## RbCuCl3 [C2/c], neutral vacant Cu site (site 1 of 2), 40 atoms per supercell, pure elements as reference
DFT-LDA results
remark: doubtful: it includes the strain energy of another functional's geometry
formation energy: 1.65 eV

## KLa2TaO6 [R3], neutral vacant O site (4-fold site), 30 atoms per supercell, pure elements as reference
r²SCAN results
formation energy: 6.51 eV

## SnSi7Ge8 [Pmm2], neutral Si-on-Ge antisite (site 3 of 6), 32 atoms per supercell, pure elements as reference
mBEEF results
remark: doubtful: it includes the strain energy of another functional's geometry
formation energy: 0.03 eV

## Cu2PdSn [Pmn21], neutral Pd-on-Sn antisite, 32-atom cell, from the pure elements
BEEF-vdW results
remark: doubtful: it includes the strain energy of another functional's geometry
formation energy: -0.07 eV

## TiCu6Al6 [C2/m], neutral Al-on-Cu antisite (site 2 of 2), 26-atom cell, from the pure elements
GGA-PBEsol results
formation energy: 0.55 eV

## Hf3PtS4Se4 [Cm], neutral vacant Se site (site 3 of 4), 24 atoms per supercell, pure elements as reference
rev-vdW-DF2 results
formation energy: 1.74 eV

## TiRh4Zn2Ge [P4/mmm], neutral Ti-on-Rh antisite, 32 atoms per supercell, pure elements as reference
GGA-PBEsol results
formation energy: 1.41 eV

## Sr3CaAl8 [Cm], neutral vacant Sr site (next to 12 Al, 3 Ca and 1 Sr), 36 atoms per supercell, pure elements as reference
HSE results
remark: doubtful: it includes the strain energy of another functional's geometry
formation energy: 1.91 eV

## AuCu2AlS4 [I-42m], neutral vacant Al site, 32 atoms per supercell, pure elements as reference
r²SCAN results
formation energy: 4.71 eV

## Ta5Nb6Pd [Immm], neutral vacant Nb site (next to 1 Pd and 7 Ta), 24 atoms per supercell, pure elements as reference
HSE results
remark: doubtful: it includes the strain energy of another functional's geometry
formation energy: 3.65 eV

## GaAlS3 [R32], neutral vacant Ga site, 40 atoms per supercell, pure elements as reference
GGA-PBEsol results
formation energy: 4.63 eV

## Sc2In2S [R-3m], neutral O interstitial, 35 atoms per supercell, pure elements as reference
SevenNet-0 (machine-learned potential) results
formation energy: -3.94 eV

## ScV2Ga4 [I4/mmm], neutral vacant Ga site, 28 atoms per supercell, pure elements as reference
PET-OMat-S (machine-learned potential) results
formation energy: 2.17 eV

## Ni3Au2CuSn6 [P-3m1], neutral Cu-on-Sn antisite (site 2 of 3), 36 atoms per supercell, pure elements as reference
HSE results
remark: doubtful: it includes the strain energy of another functional's geometry
formation energy: 1.31 eV

## NiTeO4 [Imma], neutral vacant Ni site, 24 atoms per supercell, pure elements as reference
HSE results
remark: not the ground state; doubtful: it includes the strain energy of another functional's geometry
formation energy: 5.00 eV

## Rh5Pt2 [I4/mmm], neutral vacant Rh site (site 3 of 3), 35-atom simulation cell, Rh-rich chemical potentials
GGA-PBEsol results
formation energy: 2.13 eV

## CdZn7S6Se2 [P1], neutral vacant Zn site (site 7 of 7), 32 atoms per supercell, pure elements as reference
r²SCAN results
formation energy: 4.37 eV

## SrPd4Si [Pmma], neutral vacant Sr site, 24 atoms per supercell, pure elements as reference
HSE results
remark: doubtful: it includes the strain energy of another functional's geometry
formation energy: 3.71 eV

## InGa6P3As4 [R3m], neutral P-on-Ga antisite (site 4 of 6), 42-atom cell, from the pure elements
MACE-MPA-0 (machine-learned potential) results
formation energy: 1.92 eV

## Al2PAs [Pca21], neutral P vacancy, 32-atom cell, from the pure elements
r²SCAN results
formation energy: 3.32 eV

## Zr3TiSeTe7 [P3m1], neutral vacant Te site (site 4 of 7), 36 atoms per supercell, pure elements as reference
HSE06+D3(BJ) results
remark: doubtful: it includes the strain energy of another functional's geometry
formation energy: 3.38 eV

## MgPt6Sn [P4/mmm], neutral Mg-on-Sn antisite, 32 atoms per supercell, pure elements as reference
HSE results
remark: doubtful: it includes the strain energy of another functional's geometry
formation energy: -0.50 eV

## MgCu2In [P63/mmc], neutral Mg-on-In antisite, 32 atoms per supercell, pure elements as reference
PET-OMat-S (machine-learned potential) results
formation energy: 0.09 eV

## Ca4AuAgN2 [Pm], neutral vacant Ca site (site 1 of 4), 32 atoms per supercell, pure elements as reference
HSE results
remark: doubtful: it includes the strain energy of another functional's geometry
formation energy: 4.34 eV